Computed values

Calculations on HfNbAl6 (C2/m, No. 12) with r2SCAN yield an electronic density of states near the Fermi level (within about 0.4 eV) of 0.242 states/eV per atom. Calculations on a Ge-for-Sb substitution (Ge_{Sb}) in CuMnSb (I-4m2, No. 119) (1/8 substitution) with LDA yield an electronic density of states near the Fermi level (within about 0.4 eV) of 0.328 states/eV per atom, a M_tot per cell of 0.041 Bohr magnetons and a largest atomic spin magnetic moment of 4.183 Bohr magnetons. With PBE+D3, we obtain for a Bi-for-Te substitution (Bi_{Te}) in Sn2S2SeTe (P3m1, No. 156) (ε_biaxial = -0.75%, strain plane (0001) in the ordered-cell basis, doping level 1/4) an electronic density of states near the Fermi level (within about 0.4 eV) of 0.302 states/eV per atom. Calculations on NbTaS3Se (Pm, No. 6) with r2SCAN (remark: doubtful) yield an electronic density of states near the Fermi level (within about 0.4 eV) of 0.614 states/eV per atom. With optB88-vdW, we obtain for CaAs3 (C2/m) an electronic density of states near the Fermi level (within about 0.4 eV) of 0.145 states/eV per atom. With LAK, we obtain for Sb substituting for Ge in CGeSi6 (P3m1) (1 in 4) an electronic density of states near the Fermi level (within about 0.4 eV) of 0.089 states/eV per atom. Calculations on neutral antisite Ni on the Pt sublattice (Ni_{Pt}) in FeCoPtNi (P4/mmm, No. 123) (32 atoms per supercell) with r2SCAN yield an electronic density of states near the Fermi level (within about 0.4 eV) of 0.657 states/eV per atom, a spin polarisation near the Fermi level of -52.14 %, a M_tot per cell of 47.53 Bohr magnetons and a largest atomic spin magnetic moment of 3.195 Bohr magnetons. Calculations on neutral interstitial C (C_{i}) in Nb2CSn MAX phase (32 atoms per supercell) with r2SCAN yield an electronic density of states near the Fermi level (within about 0.4 eV) of 0.475 states/eV per atom. With PBE, we obtain for a S-for-P substitution (S_{P}) in Pb2PF (R-3m, No. 166) (12.5% S-doped) (remark: doubtful) an electronic density of states near the Fermi level (within about 0.4 eV) of 0.144 states/eV per atom. With PBEsol, we obtain for Hf2Zr2CN3 (R3m, No. 160) an electronic density of states near the Fermi level (within about 0.4 eV) of 0.284 states/eV per atom. Calculations on a Pb-for-Sn substitution (Pb_{Sn}) in Sr2RuSnO6 (I4/m, No. 87) (1/4 substitution) with r2SCAN yield an electronic density of states near the Fermi level (within about 0.4 eV) of 0.207 states/eV per atom, a spin polarisation near the Fermi level of -78.56 %, a M_tot per cell of 8.07 Bohr magnetons and a largest atomic spin magnetic moment of 1.141 Bohr magnetons. With LDA, we obtain for a Ba-for-Sr substitution (Ba_{Sr}) in Sr2TiRuO6 (P4/mmm, No. 123) (1/8 substitution) an electronic density of states near the Fermi level (within about 0.4 eV) of 0.347 states/eV per atom. With r2SCAN, we obtain for a Mo-for-Zr substitution (Mo_{Zr}) in ordered Hf0.5Zr0.5N (R-3m, No. 166) (1/7 substitution) an electronic density of states near the Fermi level (within about 0.4 eV) of 0.322 states/eV per atom. Calculations on HfNbCN (R3m, No. 160) with PBE yield an electronic density of states near the Fermi level (within about 0.4 eV) of 0.326 states/eV per atom. Calculations on neutral B in an interstitial position (B_{i}) in Mo2CuAl5 (P4/mmm, No. 123) (32 atoms per supercell) with PBEsol yield an electronic density of states near the Fermi level (within about 0.4 eV) of 0.211 states/eV per atom. Calculations on tetragonal Fe2As (P4/nmm, No. 129) with revPBE yield an electronic density of states near the Fermi level (within about 0.4 eV) of 0.958 states/eV per atom, a spin polarisation near the Fermi level of -52.79 % and a largest atomic spin magnetic moment of 2.511 Bohr magnetons. Experimentally, Fe2As (P4/nmm) has an ordered moment of 2.05 μB (Cu2Sb type, for Fe, M(II) site).